Calculated properties

formula; case; method; remark; decadic logarithm of the reactive sticking coefficient at 300 °C in the absence of blocking by the layer
dissociation of adsorbed O2 into 2 adsorbed O on Ru(0001) precovered with 1.3 hexafluoroacetylacetonate per nm²; 1.59 nm² cell, hfac: hexafluoroacetylacetonate; harmonic transition-state theory on r2SCAN+rVV10//rev-vdW-DF2; "the same calculation in rev-vdW-DF2 missed its lab check on clean surfaces' barriers; any barrier to entering the layer is left out; no saddle was found on the path"; 0.0
the reaction (CH3)3CNH2* → CH3C(CH2)(CH3)NH2* + H* on Mo(110) precovered with 8.0 Cl per nm²; 1.12 nm² cell; harmonic transition-state theory on RPBE//rev-vdW-DF2; "the barrier may be too high, as the path starts above the reactants' lowest state; may be too fast, as any rise to the separated fragments isn't counted"; -31.4